## RbInP₂Se₆ (space group P-1, no. 2)
r2SCAN+rVV10 results
occupation n_4p per Rb atom: 6.0
DOS-weighted average of E − E_VBM over occupied Rb 4p states: -10.47 eV
occupation n_5s per In atom: 1.0
DOS-weighted average of E − E_VBM over occupied In 5s states: -5.92 eV
occupation n_5p per In atom: 1.6
occupation n_3p per P atom: 3.0

## Zn₂(O₂)F₄ (space group C2/m, no. 12)
r2SCAN+rVV10 shifted to the HSE06 gap results
refractive index in the long-wavelength limit: 1.40
electronic contribution to the dielectric constant: 1.97
refractive index n (λ = 589 nm): 1.41
long-wavelength Δn: 0.117
birefringence (λ = 589 nm): 0.122
constringence: 70

## Ba₂MgSn₆ (space group P-3m1, no. 164)
r²SCAN results
volume-specific absorption cross-section σ_abs/V of a small sphere in H₂O (400–700 nm): 12 μm²/μm³
volume-specific absorption cross-section σ_abs/V of a small sphere in H₂O (700–1350 nm): 4.1 μm²/μm³

## ScPd₂Au₂ (space group C2/m, no. 12)
r²SCAN results
CIE L*: 77
a* coordinate in CIELAB color space: -4
color parameter b*: 3
CIE 1976 a,b chroma: 5

## ScNiRhZn (space group F-43m, no. 216)
r²SCAN results
remark: metallic, and in good metals electrons carry most of the heat
carrier thermal conductivity LσT at room temperature calculated with PBEsol: 34 W m⁻¹ K⁻¹
Pugh's ductility index (B/G): 5.08
P-wave velocity V_P: 4.91 km/s
transverse wave speed c_T: 1.94 km/s
average sound velocity: 2.20 km/s
T_Debye: 271 K
amorphous limit of the lattice thermal conductivity: 0.84 W m⁻¹ K⁻¹

## Cs₂HgI₂F₂ (space group I4/mmm, no. 139)
r2SCAN+rVV10 results
nearest-neighbour Hg–F distance: 2.55 Å
nearest-neighbour Hg–I distance: 2.76 Å
nearest-neighbour Cs–F distance: 3.12 Å

## Rb₂UPu₂Se₆ (space group C2/m, no. 12)
r2SCAN+rVV10 results
nearest-neighbour U–Se distance: 2.84 Å
nearest-neighbour Pu–Se distance: 2.91 Å
nearest-neighbour Rb–Se distance: 3.45 Å

## PbCe₂Cl₂ (space group P-3m1, no. 164)
r2SCAN+rVV10 results
cell volume per atom: 30 Å³ per atom

## MoRu₃ (space group P6₃/mmc, no. 194)
r²SCAN results
ε′(633 nm): 6.0
imaginary dielectric function ε_2(633 nm): 43

## SrMgNi₄ (space group F-43m, no. 216)
r²SCAN results
cell volume per atom: 15 Å³ per atom

## Ba7In4Ge9 (space group Fmm2)
r²SCAN results
Bader volume averaged over Ba sites: 30.4 Å3
Bader volume averaged over In sites: 29.1 Å3
Bader volume averaged over Ge sites: 32.9 Å3

## NiTe₂ (space group Pa-3, no. 205)
r²SCAN results
avg. Bader charge (Ni): 0.25 e
avg. Bader charge (Te): -0.13 e